Calculated properties

Calculations on bare Ag(100) following fluorine adsorption, 12.0 × 10¹⁴ cm⁻² F added (surface area of 1.33 nm² per cell) with r2SCAN+rVV10 (remark: a rebuilt layer, which a real surface needn't reach) yield an avg. Bader partial charge prior to modification, surface Ag binding 1 added F of 0.02 e, a final-state mean Bader charge of surface silver bonded to 1 added F of 0.16 e, an average initial length of the Ag–Ag back bonds left unbroken by the modification, for surface Ag atoms that bond to 1 added F of 2.877 Å and an avg. Ag-Ag back bond length, modified surface, intact bonds, surface Ag with 1 added F of 2.882 Å.
With r2SCAN+rVV10, we obtain for bare Mo(211) following bromine adsorption, 6.2 × 10¹⁴ cm⁻² Br added (surface area of 0.97 nm² per cell) (remark: r2SCAN+rVV10's magnetism here may be an artefact) an avg. Bader partial charge prior to modification, surface Mo binding 1 added Br of -0.09 e, a final-state mean Bader charge of surface molybdenum bonded to 1 added Br of 0.15 e, an average initial length of the Mo–Mo back bonds left unbroken by the modification, for surface Mo atoms that bond to 1 added Br of 2.669 Å and an avg. Mo-Mo back bond length, modified surface, intact bonds, surface Mo with 1 added Br of 2.694 Å.
With r2SCAN+rVV10, we obtain for bare Au(111) following oxygen adsorption, 13.7 × 10¹⁴ cm⁻² O added (surface area of 0.87 nm² per cell) (remark: a rebuilt layer, which a real surface needn't reach) an avg. Bader partial charge prior to modification, surface Au binding 2 added O of -0.03 e, a final-state mean Bader charge of surface gold bonded to 2 added O of 0.34 e, an average initial length of the Au–Au back bonds left unbroken by the modification, for surface Au atoms that bond to 2 added O of 2.907 Å and an avg. Au-Au back bond length, modified surface, intact bonds, surface Au with 2 added O of 3.013 Å.
Calculations on a rutile-type GeO2(110) slab with 1.9 HF per nm² adsorbed on its originally bare surface (surface area of 1.07 nm² per cell) with r2SCAN+rVV10 (remark: sensitive to the slab's thickness) yield an avg. Bader partial charge prior to modification, surface O binding 1 added H of -1.23 e, a final-state mean Bader charge of surface oxygen bonded to 1 added H of -1.24 e, an initial mean bond distance to back-bonded Ge neighbours, intact bonds, for surface O that takes up 1 added H of 1.787 Å and an average length of the unbroken O–Ge back bonds after surface modification, for surface O atoms with 1 added H attached of 1.929 Å.